DFT results

Q: What does mBEEF give for Mg4Sn3GeAs8 (space group P1) (under uniaxial strain of +2% in the [001] direction, other dimensions fixed)?
A: The electron band mass is 0.10 m0.

Task: estimate the DFT (PBEsol) result for In2AlN3 (space group P3m1) (+1.5% uniaxial strain along [0001]) (remark: doubtful: the gap is so narrow that the bands may be inverted).
Answer: electron band mass 0.06 m0

Task: estimate the SG4 result for C14H4O12 (space group P-1) (remark: doubtful).
Answer: electron band mass 4.63 m0

Q: What does rev-vdW-DF2 give for In2ZrI6 (space group R-3)?
A: The electron band mass is 1.46 m0.

Q: What does DFT-LDA give for GaBN2 (space group P-4m2)?
A: The electron band mass is 0.45 m0.

Task: estimate the vdW-DF-C09 result for CrFCl2 (space group Immm) (remark: doubtful).
Answer: electron band mass 0.96 m0

Q: What does DFT (r2SCAN) give for Cu2HgSiSTe3 (space group Cm) (remark: doubtful: the gap is so narrow that the bands may be inverted)?
A: The electron band mass is 0.16 m0.

Q: What does DFT (PBEsol) give for α-NiMoO4 (space group C2/m) (under biaxial strain of +2.4% in the (001) plane, other dimensions fixed)?
A: The electron band mass is 1.66 m0.

Q: What does SCAN+rVV10 give for Cs2Ba2AsSb (space group P4mm)?
A: The electron band mass is 0.30 m0.

Task: estimate the DFT (r2SCAN) result for In2Ga2AlSb5 (space group C222).
Answer: electron band mass 0.03 m0

Q: What does HSE06+D3(BJ) give for C26H26S2 (space group P-1) (under 2 GPa) (remark: doubtful: the cell isn't fully relaxed)?
A: The electron band mass is 2.48 m0.

Task: estimate the DFT (r2SCAN) result for Sc3GaAl3N7 (space group R3m) (uniaxial strain ε = +2% along [1-100]) (remark: doubtful).
Answer: electron band mass 0.47 m0